With PBEsol on r2SCAN+rVV10 geometries, we obtain for an antipolar Pbca HfO₂ (010) slab in vacuum (6 cation layers) (indexed with a = 10.0 Å, b = 5.2 Å, c = 5.0 Å, clean slab biaxially strained by +1.5%) (remark: not checked against measurements; it may have no barrier to the lower form; only metastable) a surface formation energy (mean of both faces, relative to the equally strained crystal) of 1.6 J m-2, an energy above the unstrained bulk P21/c phase of 503.4 meV per cation and an absolute value of the vacuum-level discontinuity across the film of 0.00 eV. Calculations on an isolated slab with 7 metal-atom layers built from bulk ferroelectric Pca21 Hf₀.₅Zr₀.₅O₂ in the (010) orientation ([001] polar axis, Hf and Zr on alternating atomic planes, pristine surfaces) with HSE06 on r2SCAN+rVV10 geometries (remark: not checked against measurements) yield a surface formation energy (mean of both faces) of 1.8 J m-2, an energy measured from that of the bulk P21/c monoclinic structure of 501.8 meV per cation and an absolute value of the vacuum-level discontinuity across the film of 0.15 eV.